DFT (PBEsol) predicts that PbCd2SSe2 in #156 has a formation energy from the elements of -0.52 eV atom⁻¹. r²SCAN+D4 predicts that RbAgCdTe2 in #119 has a formation energy from the elements of -0.67 eV atom⁻¹. DFT (PBEsol) predicts that BiSb3SeTe5 in R3m (remark: doubtful: it includes the strain energy of another functional's geometry) has a formation energy from the elements of -0.19 eV atom⁻¹. HSE06 hybrid DFT gives Al2SiO in #122 (remark: doubtful: it includes the strain energy of another functional's geometry) a formation energy from the elements of -0.92 eV atom⁻¹. r²SCAN+D3(BJ) gives Na2LiSb in #216 a formation energy from the elements of -0.62 eV atom⁻¹. DFT (PBEsol) gives Ti2VCN2 in #44 a formation energy from the elements of -1.40 eV atom⁻¹. SCAN+rVV10 predicts that K3RbI4 in Cmmm (remark: doubtful: it includes the strain energy of another functional's geometry) has a formation energy from the elements of -1.85 eV atom⁻¹. DFT (PBEsol) predicts that AlLaSn in I4/mmm has a formation energy from the elements of -0.59 eV atom⁻¹.